With r²SCAN, we obtain for a film of ZrSi on Si(001), with Hf segregated at the interface an interfacial energy per unit area (γ_int) of 1.23 J/m².
Calculations on HfTe₃(001) on top of LaOF(100) with r2SCAN+rVV10 yield a shortest nearest-neighbor distance across the interface of 3.67 angstrom and an interface dipole Δ of 0.19 eV.